Computed values

bare Mo(110), ordered monolayer of the phosphonic acid C6H7O3P (R-PO(OH)2 → RPO3H* + ½ H2, R = phenyl); optB88-vdW on rev-vdW-DF2 geometries (remark: this kind of calculation missed its lab check); optimal packing density among 3.58, 4.09 and 4.77 (lowest energy per molecule) 4.77 molecules/nm²
clean Cu(111) single-crystal surface, ordered monolayer of the thiol C2H6S (R-SH → RS* + ½ H2, R = ethyl); rev-vdW-DF2 (remark: this kind of calculation missed its lab check; without the metal adatoms that real thiolates bind); optimal packing density among 3.64, 4.55 and 5.21 (lowest energy per molecule) 4.55 molecules/nm²
(1̄11) face of bare monoclinic HfO₂, ordered monolayer of the phosphonic acid C8H19O3P (R-PO(OH)2 → RPO3H* + H*, R = octyl, H* on a surface anion); BEEF-vdW on rev-vdW-DF2 geometries (remark: this kind of calculation missed its lab check; at one density or more, a proton has passed between the heads, so the equation gives their average form; at one density or more, protons moved, so the layer isn't quite the equation's product); energetically most favourable coverage on a per-molecule basis, of 2.29 and 4.58 2.29 molecules/nm²
bare Cu2O(111), ordered monolayer of the carboxylic acid C3H6O2 (R-COOH → RCOO* + H*, R = ethyl, H* on a surface anion); optB88-vdW on rev-vdW-DF2 geometries (remark: this kind of calculation missed its lab check; a non-stoichiometric surface may be more stable; at one density or more, not every molecule is bonded to the surface; at one density or more, protons moved, so the layer isn't quite the equation's product; at one density or more, includes a rearrangement of the surface); energetically most favourable coverage on a per-molecule basis, of 3.23 and 4.84 3.23 molecules/nm²
clean W(110) single-crystal surface, ordered monolayer of the alkyne C8H6 (R-C≡CH → RCC* + ½ H2, R = phenyl); optB88-vdW on rev-vdW-DF2 geometries (remark: this kind of calculation missed its lab check); optimal packing density among 3.54, 4.04 and 4.72 (lowest energy per molecule) 3.54 molecules/nm²
α-Al₂O₃(0001) (hydroxylated, 15.3 μ-OH/nm²), ordered monolayer of the silanetriol C18H40O3Si (O-H* + R-Si(OH)3 → O-Si(OH)2R* + H2O, R = octadecyl); rev-vdW-DF2 (remark: this kind of calculation missed its lab check; the silanes aren't cross-linked); energetically most favourable coverage on a per-molecule basis, of 3.41 and 5.11 3.41 molecules/nm²